Calculated properties

| Compound | Space group | System | Method | Remark | Result |
|---|---|---|---|---|---|
| HfZr2S2Te4 | Cm, #8 | ε_biax = +1.2% in the (001) plane | r2SCAN+D3(BJ) | - | distance from zirconium to the furthest atom in its first coordination sphere 2.923 Å; strain perpendicular to the (001) plane -0.670 % |
| POF | P41212, #92 | - | PBEsol | - | average volume per atom 14.8 Å^3/atom |
| CsScH2P2O8 | P21/c, #14 | +1.5% uniaxial deformation along [100] | HSEsol+SOC | - | computed min. direct gap 7.041 eV |
| NaLiGeTeO6 | R3, #146 | - | HSE06 | - | average volume per atom 11.8 Å^3/atom |
| RhGa2Al6 | P-62m, #189 | - | PBEsol | - | mean density of states in a window of roughly ±0.2 eV centred on EF 0.270 states/eV per atom; G_VRH 43.10 GPa; isotropic Young's modulus in the Voigt–Reuss–Hill (VRH) scheme 111.7 GPa; elastic tensor component C11 180.3 GPa; elastic tensor component C12 55.31 GPa; elastic tensor component C13 69.98 GPa |
| Ga4NP2As | Cm, #8 | +1.5% uniaxial deformation along [001] | HSE06 | - | computed electronic band gap 0.35 eV |
| Pb7Bi2 | P-31m, #162 | ε_biax = -0.8% in the (0001) plane | LDA | doubtful: the k-mesh, or the interpolation on it, may be too coarse | mean density of states in a window of roughly ±0.2 eV centred on EF 0.601 states/eV per atom; strain energy 0.740 meV/atom; ⟨σ∥⟩ (tension positive) -0.524 GPa |
| Pt7Cu | Fm-3m, #225 | at a pressure of 5 GPa | HSE06 | - | computed electronic band gap 0.00 eV |